Relaxed structures from a DFT study of the Ga vacancy at the As core of the Frank partial of vacancy type in GaAs (F-43m)

They can include metastable forms and reference structures, such as a clean host or a free molecule. Learned potentials proposed many of the starting structures, and made any amorphous part.

The defect in the dipole's cell (As308Ga307, charge +1), relaxed in r2SCAN:
615
Lattice="21.3215 -21.2769 -1.8854 20.0624 21.2769 1.9412 0 0 16.0337" pbc="T T T"
Ga 26.264 -11.033 0.035
As 26.282 -8.58 0.03
As 19.371 -8.485 0.04
Ga 21.694 -7.747 0.038
Ga 28.535 -7.628 0.007
As 33.067 -7.493 0.032
Ga 14.795 -7.325 0.014
As 21.717 -5.303 0.028
As 28.52 -5.219 0.015
As 14.822 -4.876 -0.028
Ga 24.019 -4.54 0.026
Ga 17.192 -4.335 0.036
As 7.892 -4.153 0.042
Ga 30.565 -3.897 0.03
Ga 10.256 -3.591 0.002
Ga 3.322 -2.952 0.044
As 24.132 -2.107 0.018
Ga 29.569 -1.704 0.033
Ga 19.593 -1.172 0.036
Ga 26.395 -1.223 0.013
Ga 12.616 -0.538 0
Ga 1.113 0.401 0.04
As 19.073 -18.335 0.099
Ga 21.454 -17.571 0.106
As 21.553 -15.108 0.077
Ga 23.905 -14.326 0.07
Ga 16.926 -14.076 0.073
As 23.947 -11.866 0.051
As 16.983 -11.607 0.055
Ga 19.331 -10.934 0.055
Ga 12.421 -10.36 0.071
As 12.433 -7.898 0.075
Ga 7.848 -6.618 0.05
Ga 35.265 -6.283 0.052
As 35.271 -3.752 0.051
Ga 37.624 -2.857 0.059
As 17.279 -1.925 0.052
As 3.438 -0.467 0.077
As 37.694 -0.357 0.055
As 12.621 1.762 0.886
Ga 9.46 7.532 1.803
As 13.718 -1.706 1.934
As 14.087 7.625 1.935
As 9.526 9.99 1.883
Ga 11.683 11.292 1.913
Ga 27.421 -14.281 2.045
As 27.451 -11.785 2.045
Ga 29.673 -10.643 2.016
As 22.832 -8.579 2.042
As 15.907 -8.226 2.034
As 29.755 -8.182 2.031
Ga 25.143 -7.763 2.034
Ga 18.264 -7.62 2.046
Ga 31.893 -6.817 2.041
As 25.157 -5.314 2.029
As 18.303 -5.188 2.036
Ga 20.619 -4.454 2.033
Ga 27.421 -4.397 2.02
As 31.892 -4.304 2.038
Ga 13.725 -4.101 2.011
As 4.478 -3.83 2.044
Ga 6.864 -3.165 2.047
Ga 34.049 -2.95 2.049
As 20.725 -2.02 2.024
As 27.755 -1.966 2.018
Ga 23.032 -1.246 2.025
Ga 16.105 -1.091 2.024
As 34.059 -0.31 2.043
Ga 31.878 1.002 2.029
As 23.048 1.181 2.028
Ga 25.346 1.964 2.023
Ga 18.569 2.096 2.034
As 4.94 2.823 2.034
As 32.149 3.49 2.021
Ga 34.529 4.048 2.024
As 25.316 4.372 2.013
As 18.542 4.522 2.026
Ga 27.657 4.951 2.015
Ga 20.835 5.307 2.014
As 7.33 6.187 1.959
As 34.636 6.54 2.011
As 27.726 7.385 2.004
As 20.845 7.745 1.991
Ga 30.102 7.895 2.007
Ga 23.16 8.489 1.996
Ga 16.333 8.568 1.964
As 30.119 10.355 1.998
As 23.18 10.931 1.984
As 16.298 11.008 1.953
Ga 25.519 11.62 1.992
Ga 18.603 11.859 1.966
As 25.548 14.066 1.984
As 18.621 14.314 1.959
Ga 20.96 15.104 1.971
As 21.018 17.563 1.968
As 22.647 -18.402 2.111
Ga 17.909 -17.474 2.099
As 25.085 -15.141 2.075
As 18.036 -14.99 2.082
Ga 20.396 -14.264 2.079
As 20.459 -11.801 2.061
As 13.533 -11.303 2.065
Ga 22.794 -11.035 2.055
Ga 15.883 -10.681 2.056
As 8.949 -7.544 2.058
Ga 11.3 -6.947 2.068
As 11.318 -4.47 2.078
As 7.099 -0.647 2.066
Ga 4.755 0.322 2.053
Ga 38.921 0.459 2.063
As 16.304 1.298 2.055
Ga 7.348 3.621 2.051
Ga 13.982 5.237 2.135
As 11.567 4.708 2.632
As 12.814 1.461 3.373
As 10.826 6.854 3.7
Ga 12.882 8.243 3.915
As 12.884 10.676 3.933
As 15.136 14.23 3.947
Ga 26.253 -11.033 4.047
As 26.273 -8.578 4.043
As 12.442 -7.914 4.047
Ga 21.696 -7.75 4.047
Ga 28.513 -7.599 4.03
As 33.07 -7.502 4.049
As 21.719 -5.307 4.038
As 28.506 -5.199 4.034
As 14.844 -4.921 4.038
Ga 24.023 -4.544 4.035
Ga 17.201 -4.334 4.039
Ga 30.561 -3.895 4.038
Ga 3.329 -2.958 4.042
As 24.143 -2.111 4.027
As 17.288 -1.919 3.995
Ga 29.567 -1.702 4.02
Ga 19.601 -1.171 4.012
Ga 26.405 -1.227 4.032
Ga 12.706 -0.851 4.016
As 3.461 -0.472 4.029
Ga 1.125 0.4 4.014
As 30.545 0.503 4.039
Ga 35.344 0.518 4.041
As 26.435 1.154 4.037
As 19.631 1.258 4.042
Ga 21.92 2.024 4.022
Ga 15.121 2.096 3.989
As 35.596 3.057 4.035
Ga 3.712 3.659 4.008
As 28.739 4.136 4.04
As 21.936 4.458 4.02
Ga 31.123 4.501 4.037
Ga 24.24 5.204 4.033
Ga 17.455 5.342 4.038
As 31.204 6.962 4.017
Ga 33.565 7.51 4.018
As 24.276 7.634 3.999
As 17.438 7.771 3.989
Ga 26.613 8.295 3.988
Ga 19.737 8.586 3.998
As 26.636 10.728 3.989
As 19.74 11.032 3.977
Ga 29.009 11.274 4.003
Ga 15.121 11.752 3.956
Ga 22.067 11.801 3.986
As 22.104 14.256 3.978
Ga 24.456 14.975 3.99
Ga 17.452 15.121 3.961
As 17.483 17.591 3.955
Ga 19.847 18.398 3.968
As 19.933 20.877 3.969
As 19.078 -18.335 4.104
Ga 21.46 -17.574 4.111
As 21.552 -15.11 4.087
Ga 23.903 -14.331 4.079
Ga 16.922 -14.075 4.083
As 23.94 -11.869 4.062
As 16.977 -11.603 4.07
Ga 19.329 -10.939 4.066
Ga 12.427 -10.367 4.062
As 19.372 -8.492 4.052
Ga 14.809 -7.354 4.057
Ga 7.847 -6.622 4.065
Ga 35.266 -6.284 4.063
As 7.884 -4.15 4.073
As 35.27 -3.752 4.053
Ga 37.622 -2.856 4.069
As 37.687 -0.356 4.063
As 8.551 2.6 4.084
As 15.189 4.483 4.079
Ga 10.254 -3.639 4.176
Ga 8.208 0.102 4.164
Ga 11.054 2.939 4.263
As 10.342 -1.211 4.777
Ga 28.637 1.844 4.799
Ga 9.51 7.325 5.802
As 9.58 9.86 5.843
As 7.306 6.151 5.913
Ga 11.681 11.277 5.937
As 27.463 -11.801 6.041
Ga 29.702 -10.695 5.977
As 29.768 -8.216 6.011
Ga 25.141 -7.759 6.047
Ga 31.887 -6.81 6.044
As 25.157 -5.31 6.043
As 18.3 -5.192 6.044
Ga 20.616 -4.457 6.042
Ga 27.419 -4.388 6.041
As 31.89 -4.296 6.046
As 20.719 -2.025 6.015
As 27.768 -1.959 6.04
As 13.902 -1.604 6
Ga 23.024 -1.254 6.025
Ga 16.256 -1.055 6.006
Ga 4.636 0.34 6.05
Ga 31.938 0.881 6.042
As 22.985 1.173 6.03
As 16.192 1.345 6.041
Ga 25.259 1.922 6.027
Ga 18.502 2.106 6.029
As 4.918 2.825 6.011
As 32.144 3.427 6.031
Ga 7.332 3.611 6.03
Ga 34.513 4.041 6.037
As 25.354 4.353 6.023
As 18.553 4.532 6.047
Ga 27.679 5.08 6.023
Ga 20.846 5.303 6.029
As 34.632 6.534 6.028
As 13.981 7.488 5.954
As 27.709 7.478 6.013
As 20.866 7.742 5.997
Ga 30.103 7.908 6.017
Ga 16.249 8.498 5.986
Ga 23.177 8.494 6.003
As 30.124 10.361 6.01
As 23.185 10.933 5.992
As 16.272 10.96 5.966
Ga 25.528 11.601 6
Ga 18.583 11.836 5.979
As 25.55 14.053 5.996
As 18.612 14.299 5.968
Ga 20.954 15.095 5.979
As 21.02 17.558 5.972
As 22.654 -18.402 6.117
Ga 17.911 -17.475 6.104
As 25.098 -15.142 6.081
As 18.036 -14.991 6.089
Ga 20.395 -14.264 6.088
Ga 27.447 -14.299 6.056
As 20.458 -11.801 6.073
As 13.524 -11.28 6.084
Ga 22.792 -11.033 6.065
Ga 15.88 -10.682 6.081
As 22.831 -8.577 6.054
As 15.905 -8.228 6.078
Ga 18.263 -7.622 6.056
As 8.964 -7.547 6.068
Ga 11.348 -7.064 6.078
As 11.405 -4.637 6.087
Ga 13.753 -4.033 6.052
As 4.453 -3.839 6.053
Ga 6.821 -3.162 6.08
Ga 34.063 -2.963 6.058
As 6.903 -0.63 6.111
As 34.12 -0.341 6.054
Ga 38.933 0.457 6.068
Ga 14.017 5.05 6.12
As 12.045 3.501 6.499
As 10.381 -1.163 7.303
Ga 28.633 1.846 7.271
Ga 12.726 -0.494 7.835
As 10.655 6.853 7.863
As 12.866 10.611 7.948
As 26.282 -8.582 8.047
Ga 28.535 -7.63 8.029
As 28.518 -5.22 8.036
Ga 24.019 -4.538 8.045
Ga 17.206 -4.33 8.048
Ga 10.284 -3.579 7.993
As 24.13 -2.104 8.039
As 17.352 -1.924 7.991
Ga 19.648 -1.166 8.027
Ga 26.393 -1.221 8.032
Ga 8.313 0.199 7.99
Ga 1.131 0.4 8.044
As 30.539 0.504 8.04
As 26.425 1.16 8.026
As 19.637 1.261 8.02
Ga 21.924 2.027 8.038
As 35.599 3.054 8.041
Ga 3.721 3.661 8.01
As 28.739 4.142 8.012
As 21.943 4.461 8.036
Ga 31.124 4.504 8.02
Ga 24.244 5.206 8.012
As 31.205 6.965 8.022
Ga 33.562 7.526 8.029
As 24.274 7.636 8.014
As 17.461 7.788 7.984
Ga 12.826 8.145 7.964
Ga 26.612 8.295 8.035
Ga 19.755 8.596 7.992
As 26.634 10.728 8.017
As 19.747 11.037 7.984
Ga 29.005 11.275 8.014
Ga 15.1 11.727 7.966
Ga 22.072 11.803 7.994
As 15.13 14.217 7.958
As 22.101 14.255 7.987
Ga 24.45 14.97 7.995
Ga 17.448 15.115 7.97
As 17.486 17.589 7.962
Ga 19.856 18.399 7.974
As 19.962 20.88 7.97
As 19.079 -18.336 8.11
Ga 21.461 -17.572 8.116
As 21.555 -15.109 8.092
Ga 23.907 -14.328 8.083
Ga 16.928 -14.076 8.094
As 23.948 -11.868 8.066
As 16.985 -11.606 8.083
Ga 26.265 -11.036 8.05
Ga 19.332 -10.933 8.077
Ga 12.425 -10.349 8.102
As 19.372 -8.484 8.066
As 12.436 -7.884 8.12
Ga 21.695 -7.745 8.058
As 33.064 -7.492 8.053
Ga 14.796 -7.303 8.084
Ga 7.862 -6.603 8.069
Ga 35.264 -6.283 8.073
As 21.717 -5.301 8.05
As 14.829 -4.847 8.095
As 7.915 -4.133 8.065
Ga 30.562 -3.895 8.05
As 35.271 -3.752 8.069
Ga 3.331 -2.953 8.059
Ga 37.624 -2.857 8.077
Ga 29.565 -1.703 8.052
As 3.467 -0.466 8.076
As 37.693 -0.357 8.073
Ga 35.348 0.516 8.066
Ga 15.128 2.116 8.09
As 8.5 2.838 8.084
As 15.223 4.511 8.129
Ga 17.478 5.37 8.064
Ga 10.548 4.388 8.219
As 12.716 1.888 8.295
Ga 9.437 7.523 9.847
As 9.524 9.983 9.914
Ga 11.678 11.294 9.94
Ga 29.673 -10.653 10.048
As 25.156 -5.314 10.048
Ga 27.418 -4.394 10.038
As 27.749 -1.963 10.041
As 13.857 -1.393 9.963
Ga 23.028 -1.24 10.048
Ga 16.27 -1.042 9.953
Ga 31.878 1.002 10.047
As 23.03 1.187 10.048
As 16.34 1.336 10.027
Ga 25.333 1.966 10.042
Ga 18.595 2.118 10.034
As 4.898 2.826 10.038
As 32.15 3.49 10.039
Ga 34.531 4.048 10.043
As 25.317 4.375 10.037
Ga 27.658 4.954 10.036
Ga 20.859 5.32 10.047
As 7.301 6.197 9.971
As 34.638 6.54 10.033
As 27.729 7.389 10.024
As 14.087 7.562 9.961
As 20.854 7.753 10.01
Ga 30.105 7.9 10.028
Ga 16.328 8.542 9.992
Ga 23.169 8.498 10.016
As 30.123 10.362 10.022
As 23.188 10.939 10.003
As 16.294 10.987 9.974
Ga 25.528 11.63 10.011
Ga 18.599 11.849 9.987
As 25.559 14.077 10.003
As 18.621 14.307 9.978
Ga 20.961 15.101 9.99
As 21.024 17.562 9.983
As 22.638 -18.404 10.129
Ga 17.916 -17.478 10.114
As 25.08 -15.139 10.095
As 18.041 -14.996 10.098
Ga 20.401 -14.266 10.097
Ga 27.414 -14.278 10.076
As 20.463 -11.803 10.08
As 27.448 -11.785 10.065
As 13.537 -11.296 10.09
Ga 22.797 -11.036 10.072
Ga 15.886 -10.676 10.084
As 22.834 -8.58 10.061
As 15.914 -8.218 10.077
As 29.756 -8.189 10.053
Ga 25.144 -7.764 10.052
Ga 18.267 -7.601 10.07
As 8.974 -7.496 10.082
Ga 11.319 -6.845 10.093
Ga 31.89 -6.814 10.061
As 18.304 -5.165 10.063
Ga 20.622 -4.442 10.054
As 11.318 -4.33 10.129
As 31.891 -4.302 10.055
Ga 13.704 -3.869 10.085
As 4.486 -3.823 10.06
Ga 6.873 -3.138 10.069
Ga 34.049 -2.948 10.066
As 20.721 -2.007 10.05
As 7.144 -0.621 10.078
As 34.059 -0.31 10.06
Ga 4.78 0.323 10.054
Ga 38.93 0.458 10.074
Ga 7.27 3.644 10.06
As 18.574 4.534 10.06
Ga 14.044 5.159 10.159
As 11.593 4.602 10.511
As 10.832 6.76 11.693
As 13.156 -0.016 11.944
Ga 12.883 8.202 11.933
As 12.879 10.646 11.944
Ga 28.511 -7.596 12.046
As 28.506 -5.197 12.05
As 14.836 -4.828 12.048
As 17.272 -1.865 12.037
Ga 29.565 -1.701 12.037
Ga 19.593 -1.154 12.045
As 3.472 -0.468 12.037
Ga 1.134 0.397 12.024
Ga 21.9 2.029 12.047
Ga 3.695 3.664 12.03
As 31.207 6.965 12.036
Ga 33.567 7.514 12.039
As 24.285 7.644 12.019
As 17.403 7.683 12.005
Ga 26.623 8.313 12.007
Ga 19.705 8.544 12.014
As 26.653 10.751 12.009
As 19.727 11.002 11.995
Ga 29.027 11.311 12.022
Ga 15.114 11.737 11.972
Ga 22.057 11.789 12.004
As 15.135 14.22 11.963
As 22.103 14.249 11.996
Ga 24.458 14.98 12.009
Ga 17.45 15.116 11.977
As 17.485 17.588 11.97
Ga 19.851 18.397 11.982
As 19.945 20.877 11.975
As 19.08 -18.338 12.124
Ga 21.461 -17.576 12.134
As 21.553 -15.112 12.106
Ga 23.904 -14.333 12.103
Ga 16.927 -14.083 12.098
As 23.941 -11.87 12.081
As 16.986 -11.612 12.084
Ga 26.253 -11.035 12.07
Ga 19.334 -10.935 12.082
Ga 12.431 -10.334 12.076
As 26.273 -8.579 12.061
As 19.376 -8.486 12.07
As 12.439 -7.868 12.06
Ga 21.699 -7.745 12.065
As 33.071 -7.508 12.06
Ga 14.796 -7.288 12.066
Ga 7.862 -6.567 12.084
Ga 35.266 -6.285 12.076
As 21.719 -5.301 12.057
Ga 24.022 -4.54 12.053
Ga 17.205 -4.28 12.06
As 7.907 -4.091 12.098
Ga 30.561 -3.892 12.055
As 35.272 -3.753 12.067
Ga 3.33 -2.954 12.058
Ga 37.624 -2.856 12.083
As 24.132 -2.106 12.054
Ga 26.396 -1.225 12.054
As 37.693 -0.356 12.075
As 30.543 0.503 12.055
Ga 35.348 0.517 12.056
As 26.428 1.156 12.055
As 19.603 1.275 12.077
Ga 15.062 1.72 12.055
As 8.359 2.625 12.1
As 35.601 3.055 12.051
As 28.742 4.138 12.059
As 15.094 4.209 12.098
As 21.941 4.464 12.053
Ga 31.126 4.503 12.055
Ga 17.35 5.22 12.052
Ga 24.245 5.213 12.059
Ga 10.242 -3.394 12.232
Ga 8.239 0.017 12.25
Ga 10.62 3.492 12.448
Ga 28.634 1.845 12.812
As 10.417 -0.985 12.939
As 7.298 6.153 13.946
Ga 9.535 7.279 13.852
As 9.588 9.829 13.862
Ga 11.68 11.268 13.946
Ga 29.703 -10.695 13.986
As 29.768 -8.216 14.021
Ga 13.699 -3.893 14.01
As 13.829 -1.383 13.964
Ga 25.252 1.924 14.045
As 32.148 3.426 14.047
As 25.359 4.355 14.043
Ga 27.684 5.086 14.041
Ga 20.816 5.305 14.047
As 34.636 6.532 14.043
As 13.994 7.453 13.953
As 27.715 7.485 14.03
As 20.86 7.742 14.014
Ga 30.108 7.921 14.033
Ga 16.243 8.48 13.992
Ga 23.174 8.499 14.018
As 30.131 10.379 14.026
As 16.271 10.945 13.978
As 23.19 10.939 14.009
Ga 25.534 11.62 14.017
Ga 18.578 11.828 13.992
As 25.565 14.075 14.015
As 18.612 14.292 13.983
Ga 20.953 15.094 13.994
As 21.021 17.558 13.987
As 22.647 -18.402 14.15
Ga 17.911 -17.478 14.123
As 25.101 -15.14 14.108
As 18.037 -14.995 14.106
Ga 20.395 -14.265 14.105
Ga 27.453 -14.3 14.09
As 20.46 -11.803 14.088
As 27.464 -11.801 14.063
As 13.526 -11.276 14.089
Ga 22.793 -11.033 14.083
Ga 15.882 -10.684 14.08
As 22.833 -8.577 14.07
As 15.909 -8.229 14.057
Ga 25.141 -7.758 14.064
Ga 18.262 -7.606 14.067
As 8.97 -7.525 14.081
Ga 11.349 -7.004 14.088
Ga 31.89 -6.814 14.055
As 25.158 -5.31 14.058
As 18.295 -5.173 14.058
As 11.376 -4.564 14.082
Ga 20.613 -4.45 14.059
Ga 27.419 -4.386 14.056
As 31.893 -4.299 14.059
As 4.443 -3.838 14.074
Ga 6.805 -3.137 14.1
Ga 34.065 -2.965 14.072
As 20.692 -2.017 14.054
As 27.769 -1.958 14.054
Ga 23.004 -1.251 14.053
Ga 16.232 -1.03 14.093
As 34.121 -0.342 14.068
Ga 4.599 0.342 14.089
Ga 38.937 0.455 14.082
Ga 31.939 0.88 14.057
As 22.976 1.176 14.05
Ga 18.491 2.115 14.097
As 4.868 2.827 14.05
Ga 7.259 3.621 14.092
Ga 34.517 4.038 14.053
As 18.515 4.533 14.075
Ga 13.894 5.003 14.059
As 6.845 -0.612 14.165
As 16.192 1.36 14.187
As 12.031 3.418 14.355
Ga 28.634 1.846 15.283
As 10.284 -1.172 15.43
As 10.708 6.784 15.898
As 26.427 1.158 16.038
As 28.742 4.141 16.027
As 21.933 4.458 16.045
Ga 31.127 4.504 16.034
Ga 24.237 5.207 16.025
As 31.207 6.966 16.035
Ga 33.563 7.528 16.039
As 24.274 7.638 16.028
As 17.441 7.765 15.998
Ga 12.828 8.142 15.955
Ga 26.613 8.301 16.049
Ga 19.737 8.58 16.008
As 12.87 10.61 15.952
As 26.639 10.736 16.031
As 19.74 11.026 15.999
Ga 29.01 11.292 16.028
Ga 15.101 11.727 15.973
Ga 22.065 11.797 16.009
As 15.131 14.217 15.969
As 22.096 14.25 16.002
Ga 24.444 14.972 16.012
Ga 17.448 15.116 15.983
As 17.486 17.59 15.976
Ga 19.856 18.401 15.989
As 19.967 20.88 15.984
Ga 8.266 0.205 16.051
As 30.54 0.504 16.054
Ga 35.348 0.514 16.081
As 19.638 1.254 16.065
Ga 21.924 2.023 16.067
As 8.525 2.817 16.092
As 35.599 3.052 16.058
Ga 3.714 3.664 16.056
As 15.093 4.499 16.128
Ga 17.378 5.337 16.08
Ga 14.995 2.1 16.234
Ga 10.685 4.262 16.237
